[r²SCAN+U] TiCa2F6 (space group P-3m1): crystal density = 3.50 g/cm^3, energy relative to competing phases = 8 meV/atom
[r²SCAN+U] NiLiSiO4 (space group Pnma): crystal density = 4.00 g/cm^3, energy relative to competing phases = 92 meV/atom, DOS at EF = 0.08 per eV per atom
[r²SCAN] Sn3In2RuNb (space group Pmm2): average volume per atom = 25 Å³/atom
[r²SCAN+U] GaV2O6 (space group Cm) (remark: the magnetic order is undecided): largest local moment = 0.69 μ_B, saturation magnetic polarisation Js = 0.10 T, ferromagnetic stabilization energy relative to the lowest competing magnetic order = 0.0 meV per magnetic atom
[r²SCAN+rVV10] GeWO5 (space group Cc): heat of formation = -2.1 eV per atom
[r²SCAN] Cd2CaCl6 (space group Pnnm): heat of formation = -1.8 eV per atom
[r²SCAN] CoCaSi (space group P4/nmm): computed bandgap energy = 0.0 eV
[r²SCAN] Co3Fe2Dy (space group P63mc) (remark: 4f moments left out): magnetic moment = 1.7 μ_B/atom
[r²SCAN] Si3B4 (space group C2/m): crystal density = 2.39 g/cm^3, energy relative to competing phases = 56 meV/atom, E_coh = 5.51 eV per atom, DOS at EF = 0.03 per eV per atom
[r²SCAN] Ni2Gd2O5 (space group P21/m): average volume per atom = 12 Å³/atom
[r²SCAN] Rb3Y2As3O12 (space group R-3c): G = 36 GPa, Young's modulus E = 92 GPa
[HSE06] TiPt2O6 (space group Cmmm): computed bandgap energy = 1.0 eV
[r²SCAN+rVV10] GaSiSb (space group Pm): crystal density = 4.73 g/cm^3, E_coh = 3.63 eV per atom, DOS at EF = 0.021 per eV per atom
[r²SCAN+rVV10] RuCo2Sb4 (space group I4/mmm) (remark: the magnetic order is undecided): magnetic moment = 0.1 μ_B/atom
[r²SCAN+rVV10] AuYF6 (space group P4/mnc): computed lowest direct bandgap = 2.79 eV
[r²SCAN] Sc3O4 (space group Fd-3m): crystal density = 3.80 g/cm^3, energy relative to competing phases = 107 meV/atom, E_coh = 6.92 eV per atom, DOS at EF = 0.48 per eV per atom